First-principles data

a learned potential, in random cells that it relaxed and DFT didn't gives MnRuAs (P-62m) (pair: Mn Ru) a MLFF-predicted energy of ordering for MLFF-relaxed structures not relaxed in DFT of 142 meV atom⁻¹. RPBE gives the (100) surface of HfCu4Al8 (I4/mmm) an adsorption energy of atomic nitrogen at the GGA-RPBE level of -1.13 eV. r2SCANh gives Nb₇Ga₈SbO₃₂ (Cm) a computed energy band gap of 4.79 eV. r2SCAN+rVV10 predicts that Bi₄Au₂K (P4₂/mnm) has a magnetic moment of 0.00 μB per atom. HSE06 predicts that Al₁₅NiSb₁₂As₄ (R3m) has a computed energy band gap of 0.00 eV. r2SCAN gives the (10-11) surface of V7Mo (R-3m) an electron work function of 3.65 eV. r2SCAN gives Nb₂HfC₂ (R3m) an average volume per atom of 13.5 Å3/atom. r2SCAN+rVV10 gives VNb₂TaSe₈ (R3m) an average volume per atom of 21.9 Å3/atom. r2SCANh gives SnZn₇Mg₈Si₁₆As₃₂ (I-4) an average volume per atom of 22.7 Å3/atom. r2SCAN predicts that GaSrLiN₂ (C2/m) has a B0 of 95 GPa. r2SCAN gives 6H-IrSrO₃ a highest magnetic moment on any atom of 0.61 μ_B, a magnetic polarization J of 0.18 T, a magnitude of the spin polarisation of the Fermi-level density of states of 79 % and an energy of the lowest non-ferromagnetic order relative to the ferromagnetic state of 5 meV per magnetic atom. r2SCAN+D4 predicts that the (001) surface of AgHgBr3 (C2/m) (remark: perhaps lowered by a distortion) has a surface energy σ of 0.15 J/m². r2SCAN predicts that In₄HgAs₄Se (R3m) has an average volume per atom of 28.7 Å3/atom. HSE06 predicts that TlTi2(PO4)3 (R-3c) has a magnetic moment of 0.00 μB per atom. r2SCAN gives In₂Ag₂GeS₆ (Cc) a B0 of 37 GPa. r2SCAN+rVV10 predicts that a (100)-oriented HfPbO₃ surface (Amm2) has a surface energy σ of 1.19 J/m². r2SCAN+rVV10 gives a (001)-oriented ZnMg₃Te₄ surface (Pmm2) a surface energy σ of 0.56 J/m². r2SCAN predicts that SrNb2O4 (Pbcm) has a theoretical density of 5.95 g/cc, an E_hull (compound itself excluded from the hull) of 22 meV atom⁻¹ and a cohesion energy of 6.59 eV/atom. r2SCAN+rVV10, without spin-orbit coupling, at 300 K gives ZnCdSe₂ (P-4m2) an electron density-of-states effective mass of 0.11 m_0 and a hole DOS mass of 1.29 m_0. HSE06 predicts that ZnMg₂Se₂S (Cmc2₁) has a computed Eg^dir of 3.58 eV. TASK gives Al₂Ca₃N₄ (P2₁2₁2₁) a computed energy band gap of 3.91 eV. PBEsol predicts that Mg2GeN2 (P42/mbc) has a computed energy band gap of 0.00 eV. the study of doping limits (r2SCAN+rVV10, against HSE06's band edges) gives GaMg₂CuS₄ (I-42m) an n-type pinning energy below the CBM of 0.93 eV, a p-type Fermi-level pinning energy above the valence-band maximum of 0.77 eV and a minimum of the electron and hole doping limits of 0.77 eV. r2SCAN+rVV10 predicts that K₃TlTe₂O₆ (P3) has a computed energy band gap of 3.16 eV. HSE06+D3 gives MgSn₇S₈C₈N₈F₈ (Cm) a magnetic moment of 0.00 μB per atom. r2SCAN predicts that the (112) surface of CeNi2Sn2 (P4/nmm) has a surface energy σ of 1.17 J/m². HSE06 predicts that Ta₂SrBa₃O₉ (P6₃/m) has a computed energy band gap of 5.72 eV. r2SCAN predicts that Hf4PdCu (P4/mmm) has an average volume per atom of 18.9 Å3/atom. r2SCAN predicts that a (10-1)-oriented Sc₆SeS₅ surface (C2/m) has a surface energy σ of 0.61 J/m². r2SCAN+rVV10 gives CaCdSeS (P3m1) a magnetic moment of 0.00 μB per atom. r2SCAN gives InY₃N (Pm-3m) an E_f of -1.18 eV/atom. r2SCAN gives BaCu8As4 (I4/m) a theoretical density of 7.35 g/cc, an E_hull (compound itself excluded from the hull) of -19 meV atom⁻¹, a cohesion energy of 3.71 eV/atom and a density of states at the Fermi level of 0.29 per eV per atom.